First-principles data

According to r²SCAN, ScWCo2B2 in Pmn21 has a formation enthalpy of -0.35 eV/atom.
At the PBE level, UNpSe5 in P42mc, no. 105 shows a magnetization M of 0.80 μB/atom.
At the PET-OMat, harmonic, on a structure that the potential relaxed and DFT didn't level, Lu2CuTiO6 in P21/c shows a wavenumber of the lowest-lying q = 0 optical phonon computed with an ML potential (negative for an unstable mode) of -89 cm⁻¹, a highest zone-centre mode wavenumber from an ML force field neglecting LO/TO splitting of 697 cm⁻¹, a lowest cell-doubling zone-boundary phonon frequency (MLIP, imaginary modes shown as negative) of -86 cm⁻¹, a largest imaginary phonon frequency from a machine-learning potential (given as negative, 0 if none) of -89 cm⁻¹ and an upper limit of the phonon spectrum predicted by an ML potential of 713 cm⁻¹.
According to PBE, TmNi4B4 in P42/nmc has an elastic shear modulus of 65 GPa and a modulus of elasticity of 176 GPa.